Relaxed structures from a DFT study of the reaction O-H* + O-B(OiPr)2* → (O)2B(OiPr)* + iPrOH (later ligand exchange; following O-H* + B(OiPr)3 → O-B(OiPr)2* + iPrOH; the grafted B is bonded to one O of the surface) on amorphous SiO2 with 4.1 OH per nm²

They can include metastable forms, forms that only their symmetry keeps from distorting, and reference structures, such as a clean host or a free molecule. Many lattices were held, and may come from another functional. Learned potentials proposed many of the starting structures, and made any amorphous part.

A slab (1 B, 6 C, 25 H, 62 O and 29 Si atoms), relaxed in r2SCAN+rVV10 with the first 34 atoms held:
123
Lattice="12.0481 0 0 -0.1842 12.0409 0 0 0 27.5" pbc="T T F"
H 6.495 8.504 6
H 1.397 2.37 6.221
H 5.891 4.253 6.189
H 11.44 11.547 6.235
O 0.269 11.591 6.618
O 0.771 2.226 6.933
O 8.161 3.645 7.092
H 10.633 4.226 7.212
Si 6.606 3.958 7.436
Si 6.571 8.685 7.449
Si 0.771 0.764 7.654
O 7.192 10.182 7.743
H 2.94 4.14 7.884
Si 9.444 3.98 8.027
O 5.941 2.668 8.148
O 7.549 7.546 8.092
O 5.076 8.57 8.086
O 2.237 0.405 8.21
O 6.488 5.182 8.481
O 9.145 0.083 8.704
O 11.695 0.874 8.784
O 9.067 5.368 8.81
O 3.884 10.753 8.875
O 9.703 2.679 8.951
Si 7.654 6.183 8.968
Si 7.948 10.878 9
Si 3.326 0.06 9.347
Si 10.2 1.178 9.301
Si 4.285 9.267 9.312
O 8.806 9.659 9.647
O 2.968 8.441 9.835
O 6.863 11.426 10.101
O 5.329 9.28 10.562
O 2.308 11.819 10.685
Si 3.026 4.294 9.325
O 3.056 5.893 9.426
O 4.473 1.16 9.658
Si 5.367 2.51 9.668
O 4.386 3.74 9.996
O 1.811 3.608 10.155
O 7.331 6.416 10.542
Si 2.87 7.009 10.546
O 6.531 2.609 10.803
O 10.337 1.088 10.905
O 1.411 6.764 11.207
Si 9.194 9.472 11.217
O 11.72 3.267 11.527
O 10.677 10.005 11.503
O 4.141 7.017 11.567
Si 1.286 3.312 11.662
O 9.003 7.96 11.727
Si 7.1 11.484 11.704
O 9.03 3.179 11.763
Si 10.44 2.363 11.911
Si 4.959 8.395 11.906
Si 7.602 2.431 12.011
Si 7.658 7.078 11.976
Si 2.002 0.28 12.143
O 7.949 0.854 12.067
O 8.17 10.354 12.103
O 1.944 1.92 12.22
O 0.32 11.797 12.383
O 6.403 7.991 12.492
O 1.651 4.581 12.642
Si 1.145 6.139 12.679
O 5.843 11.296 12.705
O 3.951 9.243 12.836
Si 11.398 10.597 12.824
O 7.941 6.051 13.189
O 11.656 6.237 13.202
O 2.752 11.611 13.271
O 10.705 1.858 13.413
O 0.189 9.342 13.402
O 7.113 2.78 13.513
O 1.936 7.182 13.656
O 10.311 11.251 13.862
Si 3.357 10.257 13.951
Si 1.147 8.443 14.356
Si 5.942 11.261 14.355
Si 10.295 0.719 14.491
H 8.031 10.455 14.489
Si 8.213 6.438 14.76
Si 11.233 6.525 14.763
O 7.148 10.278 14.841
O 6.212 0.719 14.905
O 8.749 1.022 14.865
Si 7.345 1.868 14.866
O 9.725 7.044 14.852
O 2.274 9.471 14.878
O 4.571 10.651 14.927
H 1.318 3.512 15.021
H 7.097 8.405 15.101
O 7.144 7.47 15.359
O 0.148 7.693 15.398
O 11.506 5.128 15.515
O 8.176 5.086 15.652
O 11.271 0.77 15.767
H 1.652 1.191 15.844
H 3.202 2.042 15.768
H 7.359 3.722 16.019
C 1.532 3.344 16.082
H 3.299 4.559 16.115
H 11.522 1.619 16.168
O 7.15 2.773 16.169
C 2.229 2.015 16.266
H 8.902 4.933 16.3
B 11.35 4.241 16.534
H 1.829 5.452 16.515
C 2.342 4.495 16.639
O 0.235 3.275 16.775
H 2.397 1.816 17.329
O 10.198 4.318 17.266
H 2.544 4.335 17.702
H 8.822 2.09 17.846
H 10.537 1.669 18.074
C 9.701 2.239 18.478
C 10.023 3.713 18.586
H 7.974 4.356 18.711
H 10.969 3.857 19.121
C 8.914 4.5 19.251
H 9.148 5.566 19.275
H 9.481 1.846 19.474
H 8.772 4.151 20.276

A slab (1 B, 6 C, 25 H, 62 O and 29 Si atoms), relaxed in r2SCAN+rVV10 with the first 34 atoms held:
123
Lattice="12.0481 0 0 -0.1842 12.0409 0 0 0 27.5" pbc="T T F"
H 6.495 8.504 6
H 1.397 2.37 6.221
H 5.891 4.253 6.189
H 11.44 11.547 6.235
O 0.269 11.591 6.618
O 0.771 2.226 6.933
O 8.161 3.645 7.092
H 10.633 4.226 7.212
Si 6.606 3.958 7.436
Si 6.571 8.685 7.449
Si 0.771 0.764 7.654
O 7.192 10.182 7.743
H 2.94 4.14 7.884
Si 9.444 3.98 8.027
O 5.941 2.668 8.148
O 7.549 7.546 8.092
O 5.076 8.57 8.086
O 2.237 0.405 8.21
O 6.488 5.182 8.481
O 9.145 0.083 8.704
O 11.695 0.874 8.784
O 9.067 5.368 8.81
O 3.884 10.753 8.875
O 9.703 2.679 8.951
Si 7.654 6.183 8.968
Si 7.948 10.878 9
Si 3.326 0.06 9.347
Si 10.2 1.178 9.301
Si 4.285 9.267 9.312
O 8.806 9.659 9.647
O 2.968 8.441 9.835
O 6.863 11.426 10.101
O 5.329 9.28 10.562
O 2.308 11.819 10.685
Si 3.027 4.294 9.325
O 3.058 5.892 9.425
O 4.473 1.16 9.658
Si 5.368 2.509 9.668
O 4.388 3.74 9.996
O 1.812 3.609 10.154
O 7.332 6.416 10.542
Si 2.871 7.009 10.544
O 6.532 2.608 10.804
O 10.338 1.089 10.905
O 1.412 6.764 11.205
Si 9.194 9.472 11.217
O 11.72 3.268 11.525
O 10.676 10.008 11.504
O 4.141 7.016 11.566
Si 1.287 3.313 11.66
O 9.004 7.96 11.727
Si 7.1 11.484 11.704
O 9.031 3.18 11.763
Si 10.441 2.365 11.91
Si 4.96 8.394 11.906
Si 7.603 2.431 12.011
Si 7.66 7.078 11.977
Si 2.002 0.281 12.143
O 7.951 0.854 12.068
O 8.169 10.354 12.103
O 1.945 1.92 12.22
O 0.321 11.798 12.384
O 6.404 7.989 12.493
O 1.652 4.582 12.641
Si 1.147 6.14 12.678
O 5.843 11.296 12.704
O 3.953 9.243 12.836
Si 11.397 10.599 12.825
O 7.947 6.05 13.189
O 11.659 6.237 13.202
O 2.755 11.614 13.27
O 10.707 1.861 13.412
O 0.186 9.343 13.403
O 7.114 2.779 13.513
O 1.937 7.185 13.653
Si 3.359 10.258 13.95
O 10.309 11.255 13.862
Si 1.148 8.445 14.354
Si 5.945 11.259 14.354
Si 10.299 0.724 14.492
H 8.031 10.446 14.481
Si 8.221 6.43 14.761
Si 11.243 6.522 14.766
O 7.15 10.273 14.839
O 6.218 0.715 14.905
O 8.756 1.031 14.873
Si 7.346 1.869 14.867
O 9.732 7.036 14.859
O 2.275 9.474 14.875
O 4.572 10.652 14.927
H 1.391 3.564 15.043
H 7.099 8.392 15.105
O 7.151 7.458 15.365
O 0.153 7.695 15.398
O 11.531 5.128 15.516
O 8.189 5.074 15.649
O 11.283 0.773 15.762
H 1.702 1.216 15.792
H 3.254 2.067 15.788
H 7.353 3.722 16.022
C 1.576 3.358 16.103
H 11.557 1.621 16.151
O 7.133 2.775 16.166
H 3.337 4.577 16.238
C 2.269 2.023 16.259
H 8.914 4.921 16.296
B 11.375 4.231 16.526
H 1.848 5.451 16.614
C 2.361 4.493 16.724
O 0.262 3.264 16.76
H 2.408 1.786 17.318
O 10.225 4.301 17.262
H 2.526 4.299 17.788
H 8.684 2.193 17.921
H 10.368 1.629 17.968
C 9.627 2.251 18.469
C 10.08 3.689 18.584
H 8.112 4.517 18.845
H 11.067 3.739 19.057
C 9.09 4.555 19.333
H 9.424 5.593 19.371
H 9.471 1.843 19.472
H 8.974 4.188 20.355

A slab (1 B, 6 C, 25 H, 62 O and 29 Si atoms), relaxed in r2SCAN+rVV10 with the first 34 atoms held:
123
Lattice="12.0481 0 0 -0.1842 12.0409 0 0 0 27.5" pbc="T T F"
H 6.495 8.504 6
H 1.397 2.37 6.221
H 5.891 4.253 6.189
H 11.44 11.547 6.235
O 0.269 11.591 6.618
O 0.771 2.226 6.933
O 8.161 3.645 7.092
H 10.633 4.226 7.212
Si 6.606 3.958 7.436
Si 6.571 8.685 7.449
Si 0.771 0.764 7.654
O 7.192 10.182 7.743
H 2.94 4.14 7.884
Si 9.444 3.98 8.027
O 5.941 2.668 8.148
O 7.549 7.546 8.092
O 5.076 8.57 8.086
O 2.237 0.405 8.21
O 6.488 5.182 8.481
O 9.145 0.083 8.704
O 11.695 0.874 8.784
O 9.067 5.368 8.81
O 3.884 10.753 8.875
O 9.703 2.679 8.951
Si 7.654 6.183 8.968
Si 7.948 10.878 9
Si 3.326 0.06 9.347
Si 10.2 1.178 9.301
Si 4.285 9.267 9.312
O 8.806 9.659 9.647
O 2.968 8.441 9.835
O 6.863 11.426 10.101
O 5.329 9.28 10.562
O 2.308 11.819 10.685
Si 3.024 4.293 9.326
O 3.049 5.892 9.431
O 4.474 1.16 9.659
Si 5.368 2.51 9.669
O 4.386 3.741 9.995
O 1.81 3.606 10.156
O 7.33 6.418 10.541
Si 2.869 7.011 10.55
O 6.53 2.612 10.808
O 10.338 1.088 10.905
O 1.413 6.769 11.22
Si 9.197 9.472 11.215
O 11.722 3.265 11.534
O 10.682 10.001 11.494
O 4.142 7.018 11.567
Si 1.288 3.311 11.664
O 9.005 7.96 11.726
Si 7.102 11.484 11.704
O 9.033 3.178 11.768
Si 10.442 2.36 11.914
Si 4.96 8.395 11.907
Si 7.603 2.432 12.014
Si 7.659 7.08 11.975
Si 2.005 0.28 12.143
O 7.951 0.855 12.064
O 8.174 10.356 12.102
O 1.948 1.919 12.222
O 0.323 11.797 12.379
O 6.406 7.995 12.491
O 1.656 4.579 12.644
Si 1.15 6.137 12.69
O 5.847 11.298 12.706
O 3.953 9.244 12.837
Si 11.407 10.589 12.814
O 7.942 6.052 13.186
O 11.663 6.228 13.22
O 2.756 11.614 13.271
O 10.707 1.847 13.414
O 0.206 9.335 13.382
O 7.122 2.775 13.521
O 1.942 7.176 13.671
O 10.319 11.235 13.854
Si 3.36 10.259 13.951
Si 1.153 8.445 14.355
Si 5.945 11.262 14.357
Si 10.301 0.7 14.485
H 8.031 10.45 14.487
Si 8.21 6.438 14.758
Si 11.237 6.533 14.778
O 7.149 10.276 14.842
O 6.216 0.719 14.911
O 8.754 0.996 14.859
Si 7.359 1.858 14.87
O 9.724 7.039 14.856
O 2.276 9.476 14.878
O 4.573 10.653 14.928
H 1.337 3.557 15.05
H 7.096 8.409 15.095
O 7.142 7.473 15.353
O 0.143 7.714 15.399
O 11.526 5.155 15.557
O 8.162 5.089 15.651
O 11.274 0.742 15.763
H 1.636 1.204 15.793
H 3.193 2.046 15.782
H 7.372 3.71 16.028
C 1.526 3.347 16.108
H 11.502 1.586 16.187
O 7.196 2.755 16.182
H 3.298 4.549 16.229
C 2.209 2.007 16.258
H 8.909 4.918 16.272
B 11.336 4.235 16.541
H 1.823 5.436 16.628
C 2.328 4.472 16.727
O 0.215 3.26 16.771
O 10.158 4.303 17.232
H 2.353 1.768 17.316
H 9.305 1.792 17.552
H 2.505 4.271 17.788
H 10.906 1.774 18.341
C 9.882 2.145 18.408
C 9.84 3.654 18.502
H 8.807 3.968 18.679
H 9.43 1.724 19.31
H 11.779 3.928 19.403
C 10.74 4.216 19.583
H 10.673 5.305 19.619
H 10.441 3.819 20.556

A slab (1 B, 6 C, 25 H, 62 O and 29 Si atoms), relaxed in r2SCAN+rVV10 with the first 34 atoms held:
123
Lattice="12.0481 0 0 -0.1842 12.0409 0 0 0 27.5" pbc="T T F"
H 6.495 8.504 6
H 1.397 2.37 6.221
H 5.891 4.253 6.189
H 11.44 11.547 6.236
O 0.269 11.59 6.618
O 0.771 2.226 6.933
O 8.161 3.645 7.092
H 10.634 4.226 7.212
Si 6.606 3.958 7.436
Si 6.571 8.685 7.449
Si 0.771 0.764 7.654
O 7.192 10.182 7.744
H 2.94 4.14 7.884
Si 9.444 3.98 8.027
O 5.941 2.668 8.148
O 7.549 7.546 8.092
O 5.076 8.57 8.086
O 2.237 0.405 8.21
O 6.488 5.182 8.481
O 9.145 0.083 8.704
O 11.695 0.874 8.784
O 9.067 5.368 8.81
O 3.884 10.753 8.875
O 9.703 2.679 8.951
Si 7.654 6.183 8.968
Si 7.948 10.878 9
Si 3.326 0.06 9.346
Si 10.2 1.178 9.301
Si 4.285 9.267 9.312
O 8.806 9.659 9.647
O 2.968 8.441 9.835
O 6.863 11.426 10.101
O 5.329 9.28 10.562
O 2.308 11.819 10.685
Si 3.022 4.294 9.325
O 3.047 5.892 9.429
O 4.473 1.16 9.659
Si 5.366 2.511 9.667
O 4.383 3.739 9.996
O 1.806 3.607 10.154
O 7.335 6.415 10.543
Si 2.868 7.01 10.548
O 6.536 2.617 10.795
O 10.34 1.089 10.906
O 1.411 6.772 11.217
Si 9.195 9.474 11.217
O 11.722 3.263 11.542
O 10.677 10.011 11.501
O 4.142 7.016 11.565
Si 1.288 3.313 11.664
O 9.006 7.962 11.729
Si 7.1 11.483 11.704
O 9.035 3.175 11.777
Si 10.444 2.356 11.922
Si 4.961 8.393 11.906
Si 7.601 2.432 12.005
Si 7.662 7.078 11.978
Si 2.006 0.282 12.143
O 7.948 0.856 12.055
O 8.171 10.356 12.104
O 1.952 1.922 12.222
O 0.324 11.802 12.385
O 6.405 7.989 12.492
O 1.657 4.585 12.64
Si 1.149 6.142 12.688
O 5.845 11.296 12.707
O 3.951 9.242 12.835
Si 11.403 10.598 12.822
O 7.947 6.052 13.193
O 11.663 6.235 13.22
O 2.759 11.615 13.268
O 10.713 1.844 13.425
O 0.202 9.341 13.384
O 7.093 2.776 13.501
O 1.941 7.183 13.666
Si 3.361 10.258 13.948
O 10.321 11.243 13.87
Si 1.153 8.451 14.354
Si 5.941 11.261 14.358
Si 10.28 0.708 14.498
H 8.03 10.457 14.497
O 8.721 0.995 14.822
Si 7.332 1.86 14.85
Si 8.226 6.442 14.761
Si 11.237 6.546 14.777
O 9.728 7.069 14.847
O 7.147 10.28 14.848
O 6.19 0.721 14.905
H 1.299 3.563 14.933
O 2.275 9.48 14.877
O 4.572 10.645 14.928
H 7.095 8.395 15.117
O 7.146 7.458 15.369
O 0.149 7.719 15.401
H 1.579 1.179 15.575
H 3.15 1.994 15.553
O 8.216 5.083 15.65
O 11.502 5.169 15.56
O 11.193 0.767 15.819
C 1.516 3.309 15.976
H 7.386 3.717 15.998
C 2.18 1.953 16.055
O 7.163 2.772 16.149
H 3.307 4.486 16.082
H 11.499 1.617 16.182
H 8.911 4.959 16.331
B 11.363 4.234 16.534
C 2.356 4.396 16.613
H 1.859 5.369 16.576
O 0.226 3.224 16.676
H 2.347 1.667 17.097
O 10.258 4.301 17.335
H 2.571 4.146 17.656
H 10.403 2.46 18.277
H 8.032 3.171 18.267
C 10.15 3.491 18.549
C 8.716 3.571 19.016
H 0.108 3.965 19.213
H 8.447 4.609 19.232
C 11.128 4.019 19.577
H 10.89 5.057 19.823
H 8.599 2.991 19.935
H 11.06 3.426 20.492

A slab (1 B, 6 C, 25 H, 62 O and 29 Si atoms), relaxed in r2SCAN+rVV10 with the first 34 atoms held:
123
Lattice="12.0481 0 0 -0.1842 12.0409 0 0 0 27.5" pbc="T T F"
H 6.495 8.504 6
H 1.397 2.37 6.221
H 5.891 4.253 6.189
H 11.44 11.547 6.236
O 0.269 11.59 6.618
O 0.771 2.226 6.933
O 8.161 3.645 7.092
H 10.634 4.226 7.212
Si 6.606 3.958 7.436
Si 6.571 8.685 7.449
Si 0.771 0.764 7.654
O 7.192 10.182 7.744
H 2.94 4.14 7.884
Si 9.444 3.98 8.027
O 5.941 2.668 8.148
O 7.549 7.546 8.092
O 5.076 8.57 8.086
O 2.237 0.405 8.21
O 6.488 5.182 8.481
O 9.145 0.083 8.704
O 11.695 0.874 8.784
O 9.067 5.368 8.81
O 3.884 10.753 8.875
O 9.703 2.679 8.951
Si 7.654 6.183 8.968
Si 7.948 10.878 9
Si 3.326 0.06 9.346
Si 10.2 1.178 9.301
Si 4.285 9.267 9.312
O 8.806 9.659 9.647
O 2.968 8.441 9.835
O 6.863 11.426 10.101
O 5.329 9.28 10.562
O 2.308 11.819 10.685
Si 3.014 4.293 9.328
O 2.989 5.888 9.468
O 4.47 1.168 9.663
Si 5.364 2.521 9.67
O 4.39 3.759 9.987
O 1.817 3.557 10.14
O 7.318 6.416 10.536
Si 2.84 7.021 10.579
O 6.522 2.633 10.819
O 10.35 1.092 10.899
Si 9.193 9.475 11.219
O 1.4 6.785 11.295
O 11.739 3.28 11.532
O 10.681 9.983 11.521
O 4.129 7.03 11.579
O 9.049 3.196 11.742
Si 1.308 3.294 11.659
O 8.998 7.96 11.71
Si 7.108 11.499 11.705
Si 10.456 2.374 11.893
Si 4.959 8.4 11.911
O 7.967 0.873 12.034
Si 7.623 2.448 11.997
Si 7.652 7.084 11.964
Si 2.009 0.267 12.144
O 8.178 10.37 12.108
O 1.945 1.899 12.224
O 0.338 11.758 12.366
O 6.408 8.006 12.484
O 1.727 4.552 12.624
O 5.859 11.357 12.728
Si 1.189 6.089 12.756
Si 11.45 10.541 12.826
O 3.98 9.257 12.863
O 7.928 6.06 13.174
O 2.754 11.606 13.276
O 10.711 1.833 13.379
O 11.734 6.066 13.377
O 0.246 9.276 13.37
O 7.189 2.775 13.531
O 1.984 7.138 13.725
O 10.432 11.206 13.925
Si 3.365 10.265 13.97
Si 1.18 8.408 14.382
Si 5.938 11.324 14.379
Si 10.375 0.692 14.467
H 8.032 10.559 14.612
Si 8.226 6.506 14.73
O 9.73 7.144 14.75
O 8.797 0.888 14.801
Si 7.469 1.827 14.841
O 6.241 0.786 14.948
Si 11.203 6.512 14.867
O 2.29 9.465 14.897
O 7.131 10.333 14.876
O 4.564 10.715 14.943
H 7.102 8.478 15.061
O 7.157 7.545 15.324
O 0.163 7.689 15.429
H 7.616 4.534 15.727
O 8.304 5.216 15.685
O 11.307 0.911 15.763
O 11.205 5.209 15.827
H 11.221 1.797 16.16
O 7.52 2.768 16.161
H 8.414 2.923 16.513
B 10.617 4.742 16.978
O 10.403 3.366 17.103
H 10.424 7.374 17.178
H 10.071 0.782 17.852
O 10.319 5.497 18.06
H 0.621 6.745 18.07
H 8.561 1.657 18.199
C 10.519 6.917 18.169
H 0.288 1.966 18.34
C 9.604 1.529 18.497
C 10.365 2.837 18.478
H 8.436 7.24 18.607
C 11.905 7.175 18.722
H 0.044 8.249 18.797
H 0.271 3.642 18.935
C 11.793 2.684 18.962
C 9.411 7.454 19.049
H 9.841 3.575 19.09
H 9.511 8.537 19.16
H 9.605 1.142 19.519
H -0.05 6.733 19.718
H 11.806 2.319 19.992
H 9.459 6.996 20.04

A slab (1 B, 6 C, 25 H, 62 O and 29 Si atoms), relaxed in r2SCAN+rVV10 with the first 34 atoms held:
123
Lattice="12.0481 0 0 -0.1842 12.0409 0 0 0 27.5" pbc="T T F"
H 6.495 8.504 6
H 1.397 2.37 6.221
H 5.891 4.253 6.189
H 11.44 11.547 6.236
O 0.269 11.59 6.618
O 0.771 2.226 6.933
O 8.161 3.645 7.092
H 10.634 4.226 7.212
Si 6.606 3.958 7.436
Si 6.571 8.685 7.449
Si 0.771 0.764 7.654
O 7.192 10.182 7.744
H 2.94 4.14 7.884
Si 9.444 3.98 8.027
O 5.941 2.668 8.148
O 7.549 7.546 8.092
O 5.076 8.57 8.086
O 2.237 0.405 8.21
O 6.488 5.182 8.481
O 9.145 0.083 8.704
O 11.695 0.874 8.784
O 9.067 5.368 8.81
O 3.884 10.753 8.875
O 9.703 2.679 8.951
Si 7.654 6.183 8.968
Si 7.948 10.878 9
Si 3.326 0.06 9.346
Si 10.2 1.178 9.301
Si 4.285 9.267 9.312
O 8.806 9.659 9.647
O 2.968 8.441 9.835
O 6.863 11.426 10.101
O 5.329 9.28 10.562
O 2.308 11.819 10.685
Si 3.016 4.3 9.331
O 2.997 5.894 9.475
O 4.469 1.167 9.661
Si 5.361 2.518 9.665
O 4.391 3.757 9.988
O 1.817 3.578 10.151
O 7.309 6.41 10.534
Si 2.841 7.026 10.589
O 6.533 2.619 10.796
O 10.363 1.103 10.899
Si 9.193 9.465 11.217
O 1.405 6.79 11.311
O 11.741 3.301 11.54
O 10.679 9.985 11.507
O 4.129 7.039 11.59
O 9.052 3.201 11.739
Si 1.311 3.317 11.67
O 8.994 7.948 11.697
Si 7.118 11.5 11.704
Si 10.464 2.387 11.891
Si 4.968 8.404 11.917
O 7.996 0.868 12.023
Si 7.63 2.44 11.974
Si 7.654 7.068 11.963
Si 2.008 0.283 12.14
O 8.173 10.356 12.108
O 1.945 1.916 12.224
O 0.33 11.785 12.365
O 6.413 7.99 12.496
O 1.726 4.569 12.645
O 5.88 11.377 12.74
Si 1.197 6.113 12.784
Si 11.441 10.562 12.809
O 4.004 9.278 12.869
O 7.938 6.02 13.156
O 0.265 9.314 13.348
O 2.766 11.63 13.265
O 10.717 1.849 13.382
O 11.752 6.097 13.421
O 7.153 2.768 13.49
O 1.992 7.177 13.737
O 10.384 11.217 13.882
Si 3.382 10.296 13.966
Si 10.353 0.697 14.449
Si 1.192 8.459 14.378
Si 5.965 11.314 14.392
H 8.008 10.387 14.474
O 9.721 7.31 14.595
Si 8.326 6.453 14.692
O 8.803 0.969 14.839
Si 7.441 1.868 14.827
Si 11.174 6.641 14.867
O 2.303 9.509 14.892
O 7.132 10.284 14.869
O 4.574 10.74 14.949
O 6.276 0.768 14.985
H 7.034 8.25 15.159
O 7.173 7.323 15.403
O 0.158 7.788 15.432
O 8.635 5.128 15.574
O 11.336 0.839 15.727
H 7.567 3.834 15.843
O 11 5.462 15.943
H 11.459 1.745 16.033
O 7.451 2.882 16.094
B 9.752 5.113 16.566
H 8.963 3.12 16.734
O 9.85 3.532 16.934
H 9.744 7.659 17.112
H 0.223 2.591 17.797
O 9.446 5.717 17.793
H 10.216 1.025 17.913
H -0.007 4.323 18.125
H 11.857 6.854 18.142
C 9.71 7.098 18.058
C 10.245 3.153 18.322
H 7.617 7.52 18.337
C 11.741 3.317 18.42
H 8.662 1.689 18.473
C 9.748 1.751 18.582
C 11.046 7.237 18.765
C 8.555 7.631 18.883
H 9.744 3.874 18.968
H 11.258 8.286 18.992
H 8.705 8.689 19.116
H 0.003 3.152 19.455
H 9.994 1.478 19.61
H 11.027 6.677 19.706
H 8.482 7.076 19.824

A slab (1 B, 3 C, 17 H, 61 O and 29 Si atoms), relaxed in r2SCAN+rVV10 with the first 34 atoms held:
111
Lattice="12.0481 0 0 -0.1842 12.0409 0 0 0 27.5" pbc="T T F"
H 6.495 8.504 6
H 1.397 2.37 6.221
H 5.891 4.253 6.189
H 11.44 11.547 6.236
O 0.269 11.59 6.618
O 0.771 2.226 6.933
O 8.161 3.645 7.092
H 10.634 4.226 7.212
Si 6.606 3.958 7.436
Si 6.571 8.685 7.449
Si 0.771 0.764 7.654
O 7.192 10.182 7.744
H 2.94 4.14 7.884
Si 9.444 3.98 8.027
O 5.941 2.668 8.148
O 7.549 7.546 8.092
O 5.076 8.57 8.086
O 2.237 0.405 8.21
O 6.488 5.182 8.481
O 9.145 0.083 8.704
O 11.695 0.874 8.784
O 9.067 5.368 8.81
O 3.884 10.753 8.875
O 9.703 2.679 8.951
Si 7.654 6.183 8.968
Si 7.948 10.878 9
Si 3.326 0.06 9.346
Si 10.2 1.178 9.301
Si 4.285 9.267 9.312
O 8.806 9.659 9.647
O 2.968 8.441 9.835
O 6.863 11.426 10.101
O 5.329 9.28 10.562
O 2.308 11.819 10.685
Si 3.022 4.3 9.326
O 3.056 5.898 9.433
O 4.472 1.159 9.656
Si 5.36 2.511 9.66
O 4.382 3.741 9.995
O 1.805 3.623 10.156
O 7.323 6.408 10.542
Si 2.868 7.013 10.554
O 6.54 2.613 10.774
O 10.342 1.095 10.904
O 1.413 6.77 11.225
Si 9.186 9.477 11.223
O 11.722 3.281 11.524
O 10.657 10.024 11.537
O 4.138 7.026 11.576
O 9.034 3.193 11.745
Si 1.289 3.324 11.666
O 8.996 7.957 11.712
Si 7.098 11.493 11.706
Si 10.444 2.376 11.901
Si 4.962 8.399 11.913
O 7.959 0.864 12.045
Si 7.607 2.438 11.976
Si 7.657 7.072 11.97
Si 2.002 0.291 12.138
O 8.155 10.351 12.111
O 1.95 1.929 12.206
O 0.318 11.815 12.373
O 6.404 7.978 12.504
O 1.657 4.588 12.649
Si 1.16 6.144 12.701
O 5.85 11.326 12.721
Si 11.398 10.626 12.844
O 3.972 9.257 12.853
O 7.95 6.033 13.182
O 11.674 6.225 13.241
O 2.751 11.62 13.263
O 10.693 1.881 13.406
O 0.196 9.366 13.406
O 7.087 2.801 13.462
O 1.941 7.204 13.667
O 10.35 11.298 13.912
Si 3.364 10.279 13.955
Si 1.159 8.469 14.36
Si 5.939 11.291 14.375
Si 10.272 0.771 14.506
H 8.002 10.412 14.506
Si 8.309 6.453 14.72
Si 11.158 6.664 14.732
O 9.686 7.326 14.655
O 8.712 1.062 14.829
Si 7.313 1.91 14.824
O 6.193 0.757 14.918
O 2.284 9.491 14.884
O 7.119 10.287 14.876
O 4.563 10.686 14.939
H 6.977 8.176 15.266
O 0.146 7.729 15.4
O 7.138 7.243 15.476
O 8.66 5.11 15.615
O 11.047 5.316 15.631
O 11.175 0.919 15.832
H 7.483 3.771 15.975
O 7.118 2.877 16.086
B 9.914 4.679 16.051
H 11.036 1.742 16.325
O 10.058 3.603 16.867
H 8.906 1.383 17.697
H 8.273 3.77 17.929
C 9.306 3.459 18.109
C 9.336 1.999 18.488
H 10.364 1.673 18.675
H 9.919 5.407 18.834
C 9.948 4.359 19.147
H 10.99 4.073 19.306
H 8.757 1.839 19.401
H 9.413 4.278 20.096

A slab (1 B, 3 C, 17 H, 61 O and 29 Si atoms), relaxed in r2SCAN+rVV10 with the first 34 atoms held:
111
Lattice="12.0481 0 0 -0.1842 12.0409 0 0 0 27.5" pbc="T T F"
H 6.495 8.504 6
H 1.397 2.37 6.221
H 5.891 4.253 6.189
H 11.44 11.547 6.236
O 0.269 11.59 6.618
O 0.771 2.226 6.933
O 8.161 3.645 7.092
H 10.634 4.226 7.212
Si 6.606 3.958 7.436
Si 6.571 8.685 7.449
Si 0.771 0.764 7.654
O 7.192 10.182 7.744
H 2.94 4.14 7.884
Si 9.444 3.98 8.027
O 5.941 2.668 8.148
O 7.549 7.546 8.092
O 5.076 8.57 8.086
O 2.237 0.405 8.21
O 6.488 5.182 8.481
O 9.145 0.083 8.704
O 11.695 0.874 8.784
O 9.067 5.368 8.81
O 3.884 10.753 8.875
O 9.703 2.679 8.951
Si 7.654 6.183 8.968
Si 7.948 10.878 9
Si 3.326 0.06 9.346
Si 10.2 1.178 9.301
Si 4.285 9.267 9.312
O 8.806 9.659 9.647
O 2.968 8.441 9.835
O 6.863 11.426 10.101
O 5.329 9.28 10.562
O 2.308 11.819 10.685
Si 3.009 4.301 9.33
O 3.019 5.898 9.457
O 4.473 1.163 9.659
Si 5.361 2.518 9.666
O 4.374 3.745 9.99
O 1.794 3.623 10.164
O 7.305 6.444 10.522
Si 2.859 7.022 10.573
O 6.532 2.639 10.792
O 10.342 1.092 10.904
Si 9.186 9.478 11.218
O 1.415 6.8 11.28
O 10.672 10.013 11.481
O 11.721 3.273 11.558
O 4.138 7.031 11.583
Si 1.288 3.328 11.678
O 8.996 7.964 11.732
Si 7.097 11.5 11.707
O 9.041 3.186 11.772
Si 10.444 2.357 11.923
Si 4.972 8.4 11.919
O 7.947 0.876 12.035
Si 7.601 2.452 12
Si 7.664 7.064 11.96
Si 2.007 0.303 12.134
O 8.163 10.362 12.107
O 1.965 1.939 12.216
O 0.315 11.838 12.345
O 6.405 7.943 12.531
O 1.656 4.593 12.665
Si 1.161 6.149 12.746
O 5.851 11.329 12.721
Si 11.422 10.615 12.779
O 3.982 9.259 12.861
O 7.982 5.916 13.054
O 11.679 6.221 13.307
O 0.272 9.371 13.293
O 2.752 11.633 13.26
O 10.708 1.828 13.417
O 7.096 2.814 13.494
O 1.936 7.193 13.737
O 10.351 11.231 13.851
Si 3.376 10.298 13.953
Si 1.163 8.512 14.34
H 7.98 10.371 14.446
Si 5.944 11.316 14.38
Si 10.245 0.684 14.47
Si 8.444 6.005 14.603
O 9.622 7.138 14.699
O 8.688 0.998 14.762
Si 7.328 1.897 14.845
Si 11.176 6.705 14.794
O 6.157 0.792 14.907
O 2.286 9.523 14.882
O 7.127 10.342 14.893
O 4.564 10.708 14.942
O 9.118 4.607 15.154
H 6.647 7.059 15.428
O 0.075 7.886 15.378
O 7.219 6.305 15.602
O 11.092 0.767 15.838
O 11.264 5.436 15.812
B 10.287 4.482 15.896
O 7.204 2.784 16.176
H 7.739 3.585 16.196
H 10.866 1.57 16.333
H 1.053 3.749 16.405
O 10.429 3.429 16.739
H 0.815 2.081 16.965
C 0.774 3.132 17.261
C 11.456 3.514 17.794
H 1.518 3.29 18.046
H 11.475 4.556 18.126
H 10.95 1.575 18.6
C 10.981 2.621 18.918
H 9.983 2.912 19.252
H 11.669 2.696 19.762
